rhombohedral K4ZnCSe in R3m, (11-20) surface plane, 13.8 Å thick film
functional: GGA-PBEsol
remark: doubtful: it includes the strain energy of another functional's geometry
specific surface energy: 0.37 J/m2

TaMoCN in P3m1, (11-20) surface, 7.3 Å film
functional: GGA-PBEsol
specific surface energy: 3.01 J/m2

Au in Im-3m, (110) surface, 9.2 Å film
functional: optB88-vdW
specific surface energy: 1.28 J/m2
experiment: Au (Fm-3m): mean surface energy = 1.41 J/m² (at melting point, in vacuum, zero creep)

Fe<sub>3</sub>Mn<sub>2</sub> (100) surface in C2/m, #12, 6.9 Å film
functional: DFT-LDA
remark: doubtful
specific surface energy: 3.79 J/m2

Mo in Im-3m, (001) surface, 6.3 Å film
functional: GGA-PBE
remark: doubtful: it includes the strain energy of another functional's geometry
specific surface energy: 3.23 J/m2
experiment: Mo (Im-3m): mean surface energy = 1.96 J/m² (solid-vapor, at the melting point)

tantalum nitride (10-10) surface in P6<sub>3</sub>/mmc, #194, 7.5 Å film
functional: GGA-PBE
remark: doubtful: it includes the strain energy of another functional's geometry
specific surface energy: 2.41 J/m2

Ta2Nb3WC6 in C2/m, (100) surface, 9.4 Å film
functional: PET-OMAD-S (machine-learned potential)
specific surface energy: 3.12 J/m2

GaAlO<sub>3</sub> (11-20) surface in R3c, #161, 4.9 Å film
functional: PBE+D4
remark: doubtful: it includes the strain energy of another functional's geometry
specific surface energy: 1.96 J/m2

GeSc<sub>2</sub>SeTe<sub>3</sub> (010) surface in Imm2, #44, 5.7 Å film
functional: r²SCAN
remark: doubtful: it includes the strain energy of another functional's geometry
specific surface energy: 0.22 J/m2

B1 lutetium monosulfide (001) surface, 10.6 Å film
functional: GGA-PBE
remark: doubtful: it includes the strain energy of another functional's geometry
specific surface energy: 0.54 J/m2

Sn<sub>4</sub>PbSe<sub>5</sub> (110) surface in I4/mmm, #139, 12.0 Å film
functional: rVV10
remark: doubtful: it includes the strain energy of another functional's geometry
specific surface energy: 0.30 J/m2

Cu<sub>2</sub>SrGe<sub>2</sub> (100) surface in I4/mmm, #139, 6.3 Å film
functional: SevenNet-l3i5 (machine-learned potential)
specific surface energy: 0.79 J/m2

CuS2 in Pnnm, (100) surface, 4.7 Å film
functional: GGA-PBE
specific surface energy: 0.40 J/m2

Li2ZnSi3 in P3m1, (11-20) surface, 8.1 Å film
functional: optB86b-vdW
remark: doubtful: it includes the strain energy of another functional's geometry
specific surface energy: 0.95 J/m2

hcp cadmium (0001) surface, 15.9 Å film
functional: DFT-LDA
specific surface energy: 0.60 J/m2
experiment: Cd (phase not stated): mean surface energy = 0.67 J/m² (573 K)

NaCl-type strontium sulfide (110) surface, 12.9 Å film
functional: PET-OMAD-S+D3(BJ) (machine-learned potential)
specific surface energy: 1.18 J/m2

ZnMnOS (11-20) surface in P3m1, #156, 7.3 Å film
functional: PET-OMat-S (machine-learned potential)
specific surface energy: 0.43 J/m2

AlBN<sub>2</sub> (11-20) surface in P3m1, #156, 5.7 Å film
functional: GGA-PBE
specific surface energy: 0.63 J/m2

Al<sub>3</sub>Ga<sub>2</sub>P<sub>2</sub>As<sub>3</sub> (100) surface in Imm2, #44, 5.9 Å film
functional: PET-OMat-S+D3(BJ) (machine-learned potential)
specific surface energy: 1.01 J/m2

half-Heusler NiTiSi (110) surface, 9.9 Å film
functional: GGA-PBE
specific surface energy: 2.35 J/m2

TiSe in Pnma, (100) surface, 9.6 Å film
functional: DFT-LDA
remark: doubtful: it includes the strain energy of another functional's geometry
specific surface energy: 1.63 J/m2

ferroelectric LiTaO3 in R3c, (11-20) surface, 5.1 Å film
functional: SevenNet-0 (machine-learned potential)
specific surface energy: 0.94 J/m2

Au<sub>2</sub>Na<sub>2</sub>TeSe (010) surface in Amm2, #38, 4.7 Å film
functional: MACE-MPA-0 (machine-learned potential)
remark: doubtful
specific surface energy: 0.25 J/m2

hexagonal zinc telluride (10-10) surface in P6<sub>3</sub>mc, #186, 11.3 Å film
functional: PET-MAD-S 1.6 (machine-learned potential)
specific surface energy: 0.31 J/m2
experiment: ZnTe (F-43m): surface energy = 0.56 J/m² ((110) face, fracture energy, fracture experiments)